When ordered In0.4Al0.6As (Imm2) is calculated with PBE0@PBE, the theoretical band gap E_g is 2.25 eV.